When AgCu2NbSe4 (space group P-42m) is calculated with r2SCAN meta-GGA, the volume is 24.8 Å³ per atom.
When monoclinic LaBiO2Te (space group No. 12) is calculated with r²SCAN+rVV10, the net magnetic moment is 0.00 μB per atom.